Calculated properties

tetragonal SrLaB₁₂ (space group P4/mmm) / r2SCAN / interband ε2 at 0.5 eV 13 / interband ε2 at 0.75 eV 7.6 / interband ε2 at 1 eV 2.0 / interband ε2 at 1.25 eV 0.83 / interband ε2 at 1.5 eV 0.42 / interband ε2 at 2 eV 0.57
monoclinic Cu₂HgIn₂S₅ (space group Cm) / HSE06 / calculated band gap 0.75 eV
tetragonal CaNbIr (space group P4/nmm) / r2SCAN / modulus of rigidity 35.1 GPa / Young's modulus (Y) 93.0 GPa / Poisson's ratio ν 0.32 / calculated density 7.69 g/cm3 / bulk modulus −V(∂P/∂V) 82.8 GPa / AU 0.48
orthorhombic Ba₄AgBi₈ (space group Pmm2) / r2SCAN+rVV10 / DOS at the Fermi level 0.30 per eV per atom
Zr4Ir3Pd (space group Pm) / r2SCAN / PDOS(EF) of zirconium 4d orbitals per eV per atom of Zr 0.93 / PDOS(EF) of iridium 5d orbitals per eV per atom of Ir 0.29 / PDOS(EF) of palladium 4d orbitals per eV per atom of Pd 0.18
monoclinic C₂H₃CuN₄S (space group P2₁/c) / r2SCAN+rVV10 / ratio of bulk modulus to shear modulus 2.02 / longitudinal acoustic velocity 4.14 km/s / transverse sound velocity 2.26 km/s / mean sound velocity vm 2.52 km/s / Debye temperature 346 K / κ_min 1.0 W/m-K
monoclinic Sr₂ZnRuO₆ (space group C2/m) / r2SCAN / heat of formation -2.07 eV atom⁻¹
monoclinic Ba₃Zn₄Ga₂ (space group C2/m) / r2SCAN / heat of formation -0.31 eV atom⁻¹
monoclinic Hf₂RhGa₂ (space group C2/m) / r2SCAN / ħω_p (intraband, unscreened) 3.26 eV / minimum principal-axis bare plasma energy ħω_p,min 2.48 eV / energy of the lowest-lying plasmon 16.68 eV / quasi-static Q_LSPR (−ε1/ε2) at 633 nm 0.21 / opaque-surface solar absorptance α_sol 42 % / daylight transmittance of a 10 nm film 28 %
monoclinic TlPbMnBr₅ (space group C2/c) / r2SCAN+U+rVV10 / me* 1.00 m_0
orthorhombic YZnInTe₃ (space group Pnma) / r2SCAN+rVV10 / Bader partial charge averaged over Y sites 1.84 e / Bader partial charge averaged over Zn sites 0.48 e / Bader partial charge averaged over In sites 0.60 e / Bader partial charge averaged over Te sites -0.97 e
tetragonal Sr₂Ag₄BiSb₃ (space group P4̄m2) / r2SCAN+rVV10 / L* value 68 / a* 0.00 / CIE b* -7 / metric chroma C*ab 7
monoclinic PdCuGe (space group C2/m) / r2SCAN / average Bader volume per Pd atom 17.2 Å3 / average Bader volume per Cu atom 11.6 Å3 / average Bader volume per Ge atom 14.4 Å3
Zn4FeSe5 (space group Cm) / r2SCAN / m*h,b 7.3 m_0 / hole effective mass at 7 degrees from the direction perpendicular to the ab plane 13 m_0 / hole effective mass mh* at 7° from [100] 28 m_0
orthorhombic AgCuHfSe₃ (space group Cmcm) / r2SCAN shifted to the HSE06 gap / calculated energy difference ΔE (absorption onset minus band gap) 0.08 eV / direct absorption onset at α = 10 μm⁻¹ 2.21 eV / absorption coefficient at 589 nm from direct transitions 7.4 per μm / η_max of an ideal 0.5 μm thick solar cell (direct transitions only) 29.4 %
orthorhombic Si(NH₃)₂F₄·2NH₃ (space group Cmce) / r2SCAN+rVV10 / me* 0.56 m_0